{"formula": "MnCuGa (11-20)", "sg": "P-6m2", "case": "d_slab = 4.1 Å", "xc": "PBEsol", "E_vac − EF [eV]": 4.63}
{"formula": "FeCo3Pt (010)", "sg": "P2_1/m", "case": "d_slab = 5.4 Å", "xc": "EV93", "E_vac − EF [eV]": 4.11}
{"formula": "Y3PtIn3Sn2 (10-10)", "sg": "P-62m", "case": "d_slab = 6.5 Å", "xc": "optPBE-vdW", "remark": "doubtful", "E_vac − EF [eV]": 3.75}
{"formula": "Pt5Al (10-10)", "sg": "P-62m", "case": "d_slab = 12.4 Å", "xc": "HSE06", "E_vac − EF [eV]": 5.31}